HSE06 on r2SCAN+rVV10 geometries predicts that layered hexagonal (held flat) AlN with Ca on 25% of the cation sites and Hf on 25% of the cation sites (stress-free, one quasi-random Al24Ca12Hf12N48 cell) (remark: not checked against measurements) has a valence band top measured from that of the wurtzite phase, using anion alignment of 0.30 eV and a conduction-band offset relative to the wurtzite phase, aligned at the anions of -0.37 eV.

r2SCAN+rVV10 predicts that tetragonal (P42/nmc) HfO2 with Ce on 12.5% of the cation sites (stress-free, one quasi-random Hf28Ce4O64 cell) (remark: not checked against measurements; the tetragonal cell is distorted, and is tetragonal only on average) has a K_VRH of 235 GPa and an isotropic aggregate shear modulus, (GV + GR)/2 of 84 GPa.